formula  symmetry  theory  surface energy [J m⁻²]
(0001)-oriented SnPbO$_{3}$ surface  R-3  r2SCAN meta-GGA  0.04